Si(111), with one H on each top Si atom, ordered monolayer of the alkyne C14H26 (Si-H* + R-C≡CH → Si-CH=CHR*, R = dodecyl), 3.13 molecules per nm², 2 per cell; r²SCAN+rVV10 on rev-vdW-DF2 geometries (remark: not checked against measurements); reaction energy per molecule (from the uncoated surface and the gas, negative if favourable): -2.95 eV
reaction Ru(acac)3(g) + 3/4 (CH3)3CNH2(g) → Ru(s) + 57/8 C2H4(g) + 3 CO2(g) + 3/4 HCN(g), acac: acetylacetonate; ωB97M(2) with measured sublimation enthalpies (remark: the same calculation in ωB97M-V missed its lab check); reaction enthalpy at 298 K: 5.04 eV
amorphous InGaZnO4 with 6.9 OH per nm², reaction O-H* + Si(OEt)4 → O-Si(OEt)3* + EtOH (first ligand exchange), 1.16 nm² cell; RPBE//r²SCAN+rVV10 (remark: r2SCAN+rVV10 missed its lab check on barriers; one patch of a glass that a learned potential made); transition-state energy (relative to the separated reactants): 1.46 eV; reverse barrier (from the adsorbed products): 1.29 eV; overall barrier (largest rise from any state to a later one, desorption included): 1.49 eV
amorphous SiO2 surface with an OH density of 4.1 nm⁻², reaction [C2H3O2]* + Ru(acac)3 → acac* + [C2H3O2]Ru(acac)2 (Ru(acac)3 = tris(acetylacetonato)ruthenium) at a full inhibitor layer of acetic acid (bound by AcOH + OH* → C2H3O2* + H2O; 3.4 per nm²), 1.45 nm² supercell; rev-vdW-DF2//r²SCAN+rVV10 (remark: not checked against measurements; crowded by its periodic images; from a constrained structure, not a true saddle; one patch of a glass that a learned potential made; the slab has a lower form); activation barrier (from the adsorbed state): 2.45 eV
NH3 adsorbed on Mo(110) precovered with 6.2 Br per nm², 1.12 nm² cell; rev-vdW-DF2; net Bader charge on the adsorbate: 0.07 e; work function change on adsorption: -0.30 eV; highest harmonic wavenumber of the adsorbate: 3416 cm-1
gas-phase DEA channel Ta(SiCl3)Cl4 + e⁻ → TaCl4⁻ + SiCl3; PBE0-D3(BJ)//ωB97X-D3(BJ) (remark: not checked against measurements; a ground state's spin is unsure); thermochemical threshold energy at 0 K: 0.15 eV
hydroxylated monoclinic HfO2(-111), with 2.3 terminal OH and 2.3 bridging OH per nm², C atom (bonded to 3 H and Si; one of 3 alike) of intact adsorbed SiMe3Cl, coverage 0.76 per nm²; HSE06 ΔSCF on r²SCAN+rVV10 geometries (remark: not checked against measurements; at best metastable, as a reacted form is lower); core-level C 1s binding-energy shift (relative to C bonded to 3 H and Si in gaseous SiMe3Cl): -0.60 eV
alpha-Al2O3 (space group R-3c), interstitial Rh, net spin 0 μB at charge +3 and 1 μB at charge +2, in a metastable form at charge +2; hybrid DFT (HSE06) (remark: such energies were too low in their lab check); vertical emission energy if radiative (electron capture at charge +3): 2.80 eV; vertical photoionization energy (electron release from charge +2): 6.00 eV; vertical emission energy if radiative (hole capture at charge +2): 2.12 eV; vertical photoionization energy (hole release from charge +3): 5.31 eV
amorphous Si3N4 with 4.3 NH2 and 4.3 NH per nm², (cyclopentadienyl)tris(dimethylamido)hafnium adsorbed on a full inhibitor layer of 2,2,6,6-tetramethyl-3,5-heptanedione (enol) (bound by Hthd + NH2* → C11H19O2* + NH3; 1.7 per nm²), 1.16 nm² cell; rev-vdW-DF2//r²SCAN+rVV10 (remark: not checked against measurements; one patch of a glass that a learned potential made; the slab has a lower form); molecular adsorption energy (negative if bound): -0.67 eV
4H-SiC, F_C-V_Si associate, 4H polytype, charge +2, spin 3/2, on the hexagonal site of Si and the quasi-cubic site of C, about Cs symmetry, nucleus: Si with 4 C at 1.85 to 1.90 Å, 1.85 Å from the atom with the most spin, mean of 2 alike, the lower in isotropic coupling's size of 2 such; hybrid DFT (HSE06) (remark: a state with opposed spins is lower; not HSE06's ground state; the isotropic part lacks core polarization); principal ²⁹Si hyperfine value (smallest in size): 10.9 MHz; principal ²⁹Si hyperfine value (middle in size): 11.0 MHz; principal ²⁹Si hyperfine value (largest in size): 11.3 MHz
wurtzite AlN co-doped with Zn (16.7% of cation sites) and Si (16.7% of cation sites), (0001) thin film under +3% biaxial strain, one quasirandom Al32Zn8Si8N48 supercell; DFT (PBEsol) (remark: the same calculation in r2SCAN+rVV10 missed its lab check); electromechanical coupling kt²: 11.1 %